- W4Ag [Fmmm], (010) surface, 6.7 Å film: GGA-PBE mean nearest-neighbour (NN) spacing 2.694 Å, vertical distance between the film's topmost and bottommost nuclei 4.775 Å, minimum atomic pair distance r_min 2.637 Å